Simulation summary

When Cu$_2$C$_2$N$_3$H$_2$Br$_2$ (C2/c, no. 15) is calculated with r²SCAN shifted to the HSE06 gap, the long-wavelength limit of the optical refractive index n$_∞$ is 2.38, the electronic dielectric constant is 5.64, the Δn(λ → ∞) is 1.014, the Δn(589 nm) is 1.555, the photon energy at which the direct absorption coefficient reaches 1 μm⁻¹ is 1.71 eV and the calculated absorption threshold measured from the band-gap energy is 0.06 eV.
When SrGa$_2$Ge$_2$O$_8$ (P2$_1$/c, no. 14) is calculated with DFT (r2SCAN), the effective mass of holes at 3° to the c-axis is 4.5 m_e, the hole effective mass along the b axis is 18 m_e and the effective hole mass along a direction tilted 3° from the normal to the b–c plane is 31 m_e.